Calculated properties

Calculations on In on C's site in 4H-SiC (P63mc) (4H polytype, hexagonal (h) C site, charge -1) with HSE06 (remark: from a small supercell, whose images affect the defect strongly) yield a distance from In to Si (the 3 nearest Si) of 2.24 Å, a stretching force constant between In and Si (the 3 nearest Si) of 17.9 eV/Å², a distance from In to Si (the 4th nearest Si) of 2.26 Å and a stretching force constant between In and Si (the 4th nearest Si) of 16.3 eV/Å².

With r²SCAN molecular dynamics, we obtain for a PKA on the O sublattice of N$_2$OSi$_2$ (sinoite-type, a > b > c, coordinated by 2 Si, 200-atom cell, T = 0 K, initial velocity ~3° from directly away from one bonded atom, 29° from a bond vector toward a neighbor, 99° to c, aimed to miss the N atom 2.7 Å ahead by 0.5 Å) a greatest kinetic energy of any other atom (after a recoil of 11.9 eV) of 4.0 eV, a greatest kinetic energy of any other atom (after a recoil of 14.3 eV) of 4.7 eV, a greatest kinetic energy of any other atom (after a recoil of 17.2 eV) of 5.7 eV, a greatest kinetic energy of any other atom (after a recoil of 18.8 eV) of 6.2 eV and a greatest kinetic energy of any other atom (after a recoil of 20.6 eV) of 6.7 eV.

Calculations on dicarbonyl(methylcyclopentadienyl)(nitrosyl)molybdenum adsorbed on clean Mo(110) (simulation cell cross-section 1.12 nm²) with transition-state theory on r²SCAN+rVV10 (remark: the adsorbed molecule has a nearly broken bond) yield a Arrhenius activation energy of molecular desorption (250 °C) of 6.85 eV, a log10 of the prefactor of molecular desorption in s⁻¹ (250 °C) of 21.5, a log10 of the rate constant of molecular desorption in s⁻¹ (150 °C) of -60.1, a log10 of the rate constant of molecular desorption in s⁻¹ (250 °C) of -44.5, a log10 of the rate constant of molecular desorption in s⁻¹ (350 °C) of -33.9 and a log10 of the rate constant of molecular desorption in s⁻¹ (450 °C) of -26.3.

Calculations on a Pca2_1 HfO$_2$ (101) slab in vacuum (12 cation layers) (c-axis polarization, 36 Å² cell, 3 H$_2$O added to each surface, 1 H⁺ relocated from the positively poled to the negatively poled surface) with r²SCAN+rVV10 (remark: not checked against measurements) yield a surface energy (mean of both faces, relative to the crystal and free H2O at 0 K) of -0.1 J/m², an energy relative to the bulk monoclinic (P21/c) phase and free H2O at 0 K of 30.4 meV per cation, an energy of the crystal that it was cut from relative to the bulk monoclinic (P21/c) phase of 44.8 meV per cation and an energy change from the bare film (per cell, taking up H2O, negative if favorable) of -11.787 eV.

With HSE06-D3//r²SCAN+rVV10, we obtain for HCOOH adsorbed on bare MgO(100) (coverage 0.71 per nm², intact) (remark: at best metastable, as a reacted form is lower in r2SCAN+rVV10) an adsorption energy (negative if bound) of -0.67 eV.

With r²SCAN ΔSCF, we obtain for a Ga atom (neighbours O at 1.80, 1.85 and 1.90 Å; H at 1.60 Å; nearest metal In at 2.95 Å; 1.6 Å from the defect) at an O vacancy holding one H (charge -1; as H on metal; the missing O was bonded to 2 In and 1 Ga; nearest metals Ga at 2.1 Å, Ga at 2.3 Å, In at 2.6 Å, In at 2.8 Å and In at 3.5 Å) in glassy InGaZnO$_4$ (remark: not checked against measurements; a learned potential made the glass; it may ionize in a larger cell; metals trap two of the electrons, and in HSE06 such forms are almost never as stable as charge +1; without the cell's charged background, about 0.2 eV higher per unit of positive charge) a core-level Ga 2p binding-energy shift (relative to its element's mean in the defect-free film) of -0.19 eV.

Calculations on Rh(CH$_2$CHCH$_2$)$_3$ + Si$_2$H$_6$ → RhH(CH$_2$CHCH$_2$)$_2$ + CH$_2$CHCH$_2$SiH$_2$SiH$_3$ (gas-phase ligand exchange) with ωB97X-D3(BJ) yield a Rh-H distance (new bond in the first product) of 1.52 Å, a Rh-H Mayer bond order (new bond in the first product) of 0.86, a Hirshfeld charge on the Rh in the first product of 0.29 e, a Si-C distance (new bond in the second product) of 1.89 Å, a Si-C Mayer bond order (new bond in the second product) of 1.04 and a Hirshfeld charge on the Si at the reaction site in the second product of 0.23 e.

Calculations on an O atom (bonded to H and C) of intact adsorbed acetic acid on pristine (0001) facet of α-phase Al$_2$O$_3$ (coverage = 0.73/nm2) with r²SCAN ΔSCF on r²SCAN+rVV10 geometries (remark: at best metastable, as a reacted form is lower; less sure, as electrons probably drifted into a level that the hole pulls down) yield a core-level O 1s binding energy (from the vacuum level of the adsorbate-free surface, calibrated to one measured line) of 540.92 eV, a core-level O 1s binding-energy shift (relative to the substrate's own line) of 5.59 eV and a final-state (screening) part of the O 1s shift (relative to the substrate's own line) of 1.21 eV.

With harmonic transition-state theory on rev-vdW-DF2, we obtain for *BH$_2$F → *BH$_2$ + *F over Ru(0001) (remark: this method missed its lab check on barriers) a log10 of the backward rate constant in s⁻¹ (300 °C, per site at unit coverages) of 9.0 and a log10 of the reaction probability per collision from the gas (300 °C) of 0.0.

Calculations on one NO molecule in hydrogenated amorphous carbon (a-C:H) with 36% H (modelled as C96H54) (at one cell's lowest site, centred 2.64 Å from the nearest atom of the undisturbed glass, closest contact N to H 2.37 Å) with rev-vdW-DF2 on r²SCAN+rVV10 geometries (remark: not checked against measurements; the glass is a bond-switching model; the search can miss sites where the gas takes an electron or reacts) yield a solution energy (from the free gas, negative if bound) of -0.37 eV.

With HSE06 (partly with r²SCAN force constants) + T-matrix and Boltzmann transport, we obtain for cobalt incorporated on the gallium sublattice in AsGa (charge state -1, 3 unpaired electrons, free-carrier scattering neglected, defect concentration 1 × 10²⁰ cm⁻³) (remark: the same calculation in r2SCAN missed its lab check on dopants that give free carriers; leaves out scattering by the defect's spin or reorientation; the change in the bonds probably reaches beyond the atoms calculated) a mean phonon-defect scattering rate from the mass change alone (0.5 THz) of 0.00025 ns⁻¹, a mean phonon-defect scattering rate from the mass change alone (1 THz) of 0.0048 ns⁻¹, a mean phonon-defect scattering rate from the mass change alone (1.5 THz) of 0.036 ns⁻¹, a mean phonon-defect scattering rate from the mass change alone (2 THz) of 0.27 ns⁻¹, a mean phonon-defect scattering rate from the mass change alone (3 THz) of 1.2 ns⁻¹ and a mean phonon-defect scattering rate from the mass change alone (4 THz) of 0.18 ns⁻¹.

Calculations on a surface N atom (bonded to 3 Ga, and to Si of the adsorbate; 0.1 Å above the adsorbate-free surface's top heavy atom) beside reacted SiH2Cl2 (split into ClH2Si (on Ga and N) and Cl (on Ga)) on bare, unpassivated (10-10) GaN (coverage = 1.01/nm2) with r²SCAN+rVV10 (remark: other products may be lower) yield a shortest bond length N-Ga of 1.99 Å, a longest bond length N-Ga of 2.00 Å and a bond length N-Si (to the adsorbate) of 1.74 Å.

Calculations on an N atom (bonded to 2 C and Ta; N-C 1.46 Å, N-Ta 2.04 Å; one of 3 alike) of intact adsorbed Ta(NMe2)5 on bare CoSi2(111), ending in a Si-Co-Si trilayer (coverage 0.91 per nm²) with RPBE ΔSCF on r²SCAN+rVV10 geometries (remark: not checked against measurements; at best metastable, as a reacted form is lower; the hole is probably overscreened in this small cell) yield a core-level N 1s binding-energy shift (relative to N bonded to 2 C and Ta in gaseous Ta(NMe2)5, 1.44, 1.45 and 2.03 Å from its heavy neighbours, after adding the adsorbate-free surface's work function) of 0.56 eV.

With HSE06//r²SCAN+rVV10, we obtain for the removal of one surface atom as SiBr4(g) on Si(110) with top-site H termination (one H per top Si atom) and 4.8 Br per nm² substituted for H (1.25 nm^2 surface supercell) (remark: not checked against measurements; an upper bound) a removal energy (at the easiest site found, with any ligands taken from the surface) of 5.31 eV.

With HSE06, we obtain for aluminum at an interstitial site in Ge (remark: a lower state may be missing; this method missed its lab check) a highest stable charge of 1 e and a lowest stable charge of 0.00 e.

With GGA-PBEsol, we obtain for Pca2₁ Hf$_{0.5}$Zr$_{0.5}$O$_2$ with 6.25% Si on the cation sites ((001) thin film under -2% biaxial strain, one quasirandom Hf$_{15}$Zr$_{15}$Si$_2$O$_{64}$ supercell) (remark: not checked against measurements) a calculated band gap (counting any defect levels) of 4.0 eV.